At the r2SCAN meta-GGA level, a Ga atom (bonded to 4 O; 2.56 Å from the defect) at interstitial H (charge -1; as H on metal; nearest metals Zn at 1.6 Å, Zn at 1.8 Å, Ga at 2.6 Å, Zn at 2.7 Å and In at 3.2 Å) in InGaZnO₄ (amorphous) (remark: not checked against measurements; a learned potential made the glass; usually not the lowest form at this charge; without the cell's charged background, about 0.2 eV higher per unit of positive charge; with the core hole its sign may differ) shows an initial-state Ga 1s binding-energy shift (relative to its element's mean in the defect-free film) of -0.15 eV and an initial-state Ga 1s binding-energy shift (relative to the same atom without the defect) of -0.05 eV. At the r2SCAN meta-GGA level, a Ga atom (bonded to 4 O; 3.23 Å from the defect) at an O vacancy holding two H (charge 0; as two H on metals; the missing O was bonded to 4 Ga; nearest metals Ga at 1.8 Å, Ga at 2.1 Å, Ga at 2.2 Å, Ga at 2.3 Å and Ga at 3.2 Å) in Ga₂O₃ (amorphous) (remark: not checked against measurements; a learned potential made the glass; with the core hole its sign may differ) shows an initial-state Ga 1s binding-energy shift (relative to its element's mean in the defect-free film) of 0.15 eV and an initial-state Ga 1s binding-energy shift (relative to the same atom without the defect) of 0.08 eV. At the r2SCAN meta-GGA level, a Ga atom (bonded to 4 O; 3.57 Å from the defect) at interstitial H (charge -1; as H on metal; nearest metals Zn at 1.7 Å, Zn at 1.7 Å, Ga at 2.8 Å, Ga at 3.0 Å and Ga at 3.4 Å) in amorphous In-Ga-Zn oxide (In:Ga:Zn = 1:3:2) (remark: not checked against measurements; a learned potential made the glass; usually not the lowest form at this charge; without the cell's charged background, about 0.2 eV higher per unit of positive charge; with the core hole its sign may differ) shows an initial-state Ga 1s binding-energy shift (relative to its element's mean in the defect-free film) of 0.15 eV and an initial-state Ga 1s binding-energy shift (relative to the same atom without the defect) of 0.07 eV. According to r2SCAN meta-GGA, a Ga atom (bonded to 4 O; 3.05 Å from the defect) at an O vacancy holding two H (charge 0; as two H on metals; the missing O was bonded to 1 In, 1 Ga and 1 Zn; nearest metals Ga at 2.2 Å, Zn at 2.2 Å, In at 2.3 Å, Zn at 3.3 Å and Zn at 3.5 Å) in amorphous phase of In-Ga-Zn-O with 1:3:6 cation stoichiometry (remark: not checked against measurements; a learned potential made the glass; with the core hole its sign may differ) has an initial-state Ga 1s binding-energy shift (relative to its element's mean in the defect-free film) of -0.47 eV and an initial-state Ga 1s binding-energy shift (relative to the same atom without the defect) of 0.02 eV. At the r2SCAN meta-GGA level, a Ga atom (bonded to 4 O; 3.47 Å from the defect) at an O vacancy (charge 0; the missing O was bonded to 3 Ga; nearest metals Ga at 1.5 Å, Ga at 1.6 Å, Ga at 2.2 Å, Ga at 3.5 Å and Ga at 3.9 Å) in indium gallium oxide (amorphous, 1 In per 5 Ga) (remark: not checked against measurements; a learned potential made the glass; with the core hole its sign may differ) shows an initial-state Ga 1s binding-energy shift (relative to its element's mean in the defect-free film) of 0.49 eV and an initial-state Ga 1s binding-energy shift (relative to the same atom without the defect) of 0.13 eV. At the r2SCAN meta-GGA level, a Ga atom (bonded to 4 O; 3.01 Å from the defect) at interstitial H (charge +1; as a hydroxyl; nearest metals In at 2.6 Å, In at 2.7 Å, In at 2.8 Å, Ga at 3.0 Å and In at 3.2 Å) in amorphous phase of In-Ga-Zn-O with 10:1:1 cation stoichiometry (remark: not checked against measurements; a learned potential made the glass; without the cell's charged background, about 0.2 eV higher per unit of positive charge; with the core hole its sign may differ) shows an initial-state Ga 1s binding-energy shift (relative to its element's mean in the defect-free film) of 0.27 eV and an initial-state Ga 1s binding-energy shift (relative to the same atom without the defect) of 0.12 eV. According to r2SCAN meta-GGA, a Ga atom (bonded to 4 O; 2.79 Å from the defect) at an O vacancy holding two H (charge +2; as one H on metal and a hydroxyl; the missing O was bonded to 1 In and 2 Ga; nearest metals Ga at 1.6 Å, Ga at 2.0 Å, In at 2.6 Å, Ga at 3.2 Å and Ga at 3.3 Å) in amorphous phase of In-Ga-Zn-O with 1:4:1 cation stoichiometry (remark: not checked against measurements; a learned potential made the glass; without the cell's charged background, about 0.2 eV higher per unit of positive charge; with the core hole its sign may differ) has an initial-state Ga 1s binding-energy shift (relative to its element's mean in the defect-free film) of -0.10 eV and an initial-state Ga 1s binding-energy shift (relative to the same atom without the defect) of 0.21 eV. At the r2SCAN meta-GGA level, a Ga atom (neighbours O at 1.81, 1.84, 1.86 and 1.86 Å; nearest metal In at 3.04 Å) in amorphous phase of In-Ga-Zn-O with 4:2:3 cation stoichiometry (pristine, quenched model 2) (remark: not checked against measurements; a learned potential made the glass) shows an initial-state Ga 1s binding-energy shift (relative to its element's mean in the defect-free film) of 0.02 eV. At the r2SCAN meta-GGA level, a Ga atom (bonded to 5 O; 3.97 Å from the defect) at interstitial H (charge +1; as a hydroxyl; nearest metals Zn at 2.4 Å, Ga at 2.6 Å, Ga at 2.6 Å, Zn at 2.8 Å and Zn at 2.8 Å) in amorphous Ga-Zn oxide (Ga:Zn = 5:1) (remark: not checked against measurements; a learned potential made the glass; without the cell's charged background, about 0.2 eV higher per unit of positive charge; with the core hole its sign may differ) shows an initial-state Ga 1s binding-energy shift (relative to its element's mean in the defect-free film) of -0.01 eV and an initial-state Ga 1s binding-energy shift (relative to the same atom without the defect) of -0.02 eV. According to r2SCAN meta-GGA, a Ga atom (bonded to 4 O; 3.77 Å from the defect) at an O vacancy holding two H (charge +2; as one H on metal and a hydroxyl; the missing O was bonded to 2 In and 1 Zn; nearest metals In at 1.9 Å, Zn at 2.3 Å, In at 2.6 Å, Ga at 2.9 Å and Ga at 3.3 Å) in amorphous phase of In-Ga-Zn-O with 3:2:1 cation stoichiometry (remark: not checked against measurements; a learned potential made the glass; without the cell's charged background, about 0.2 eV higher per unit of positive charge; with the core hole its sign may differ) has an initial-state Ga 1s binding-energy shift (relative to its element's mean in the defect-free film) of 0.28 eV and an initial-state Ga 1s binding-energy shift (relative to the same atom without the defect) of 0.10 eV. At the r2SCAN meta-GGA level, a Ga atom (bonded to 4 O; 2.81 Å from the defect) at interstitial H (charge -1; as H on metal; nearest metals Zn at 1.7 Å, Zn at 1.7 Å, Zn at 2.8 Å, Ga at 2.8 Å and Zn at 3.1 Å) in gallium zinc oxide (amorphous, 1 Ga per 2 Zn) (remark: not checked against measurements; a learned potential made the glass; usually not the lowest form at this charge; without the cell's charged background, about 0.2 eV higher per unit of positive charge; with the core hole its sign may differ) shows an initial-state Ga 1s binding-energy shift (relative to its element's mean in the defect-free film) of -0.05 eV and an initial-state Ga 1s binding-energy shift (relative to the same atom without the defect) of -0.01 eV. At the r2SCAN meta-GGA level, a Ga atom (bonded to 4 O; 2.85 Å from the defect) at interstitial H (charge +1; as a hydroxyl; nearest metals Ga at 2.3 Å, Zn at 2.6 Å, Ga at 2.9 Å, In at 3.1 Å and Ga at 3.2 Å) in amorphous phase of In-Ga-Zn-O with 2:2:1 cation stoichiometry (remark: not checked against measurements; a learned potential made the glass; includes a lasting rearrangement of the glass; without the cell's charged background, about 0.2 eV higher per unit of positive charge; with the core hole its sign may differ) shows an initial-state Ga 1s binding-energy shift (relative to its element's mean in the defect-free film) of 0.08 eV and an initial-state Ga 1s binding-energy shift (relative to the same atom without the defect) of 0.05 eV. According to r2SCAN meta-GGA, a Ga atom (bonded to 4 O; to 5 O without the defect; 2.00 Å from the defect) at an O vacancy (charge 0; the missing O was bonded to 1 In and 2 Ga; nearest metals Ga at 1.4 Å, In at 1.9 Å, Ga at 2.0 Å, In at 3.5 Å and In at 3.6 Å) in amorphous phase of In-Ga-Zn-O with 4:1:1 cation stoichiometry (remark: not checked against measurements; a learned potential made the glass; with the core hole its sign may differ) has an initial-state Ga 1s binding-energy shift (relative to its element's mean in the defect-free film) of 0.59 eV and an initial-state Ga 1s binding-energy shift (relative to the same atom without the defect) of 0.47 eV. At the r2SCAN meta-GGA level, a Ga atom (neighbours O at 1.85, 1.86 and 1.93 Å; H at 1.54 Å; nearest metal Ga at 2.86 Å; 1.54 Å from the defect) at interstitial H (charge -1; as H on metal; nearest metals Ga at 1.5 Å, Ga at 2.7 Å, In at 2.8 Å, Ga at 3.0 Å and Ga at 3.0 Å) in amorphous phase of In-Ga-Zn-O with 1:2:1 cation stoichiometry (remark: not checked against measurements; a learned potential made the glass; usually not the lowest form at this charge; includes a lasting rearrangement of the glass; without the cell's charged background, about 0.2 eV higher per unit of positive charge; with the core hole its sign may differ) shows an initial-state Ga 1s binding-energy shift (relative to its element's mean in the defect-free film) of -0.46 eV and an initial-state Ga 1s binding-energy shift (relative to the same atom without the defect) of -0.44 eV. At the r2SCAN meta-GGA level, a Ga atom (neighbours O at 1.82, 1.82, 1.84 and 1.93 Å; nearest metal Zn at 2.80 Å) in amorphous phase of In-Ga-Zn-O with 3:1:2 cation stoichiometry (pristine, quenched model 2) (remark: not checked against measurements; a learned potential made the glass) shows an initial-state Ga 1s binding-energy shift (relative to its element's mean in the defect-free film) of -0.18 eV. At the r2SCAN meta-GGA level, a Ga atom (bonded to 4 O; 2.67 Å from the defect) at an O vacancy (charge 0; the missing O was bonded to 2 Ga and 1 Zn; nearest metals Zn at 1.6 Å, Ga at 1.6 Å, Ga at 2.7 Å, Zn at 3.7 Å and Ga at 3.7 Å) in gallium zinc oxide (amorphous, 1 Ga per 1 Zn) (remark: not checked against measurements; a learned potential made the glass; with the core hole its sign may differ) shows an initial-state Ga 1s binding-energy shift (relative to its element's mean in the defect-free film) of 0.66 eV and an initial-state Ga 1s binding-energy shift (relative to the same atom without the defect) of 0.34 eV.